DFT results

PbYMn2Te8 (space group P4mm, tetragonal), wavelength: 633, thickness: 10; r2SCAN+rVV10; polarization-dependent reflectance difference (633 nm): 18 points; CIELAB a* − b*: 26
SrCaVMoO6 (space group P2_1, monoclinic), wavelength: 633, thickness: 10; r2SCAN; polarization-dependent reflectance difference (633 nm): 46 points; average 400–700 nm optical absorption per particle volume for a small spherical nanoparticle in water: 4.7 μm² per μm³; average 700–1350 nm optical absorption per particle volume for a small spherical nanoparticle in water: 38.8 μm² per μm³; ⟨ε_2^inter⟩ (λ = 800–2500 nm): 25.2
NaLi2Sn (space group Fm-3m, cubic); r2SCAN; polarization-dependent reflectance difference (633 nm): 0 points; ⟨ε_2^inter⟩ (λ = 800–2500 nm): 7.5; average 700–1350 nm optical absorption per particle volume for a small spherical nanoparticle in water: 26.6 μm² per μm³; average 400–700 nm optical absorption per particle volume for a small spherical nanoparticle in water: 10.7 μm² per μm³
NaMgPdAgBiSb (space group R3m, rhombohedral); r2SCAN+rVV10; polarization-dependent reflectance difference (633 nm): 1 points; CIELAB a* − b*: 46